compound; symmetry; case; method; result
GeSe10Sn4; C2/m; -; r2SCAN+D3(BJ)-ATM; heat of formation -0.4 eV/atom
strontium tin lead oxide (Sr8SnPbO12); R-3; -; MS2; mixing enthalpy with respect to R-3c Sr4SnO6 and R-3c Sr4PbO6 0.515 meV/atom
CdHg2SeTe2; C2; -; AM05; calculated bandgap 1.2 eV
Cs2PbCl6; P-3m1; (10-10) surface, 18.9 Å film; HSE06; ionisation energy 7.4 eV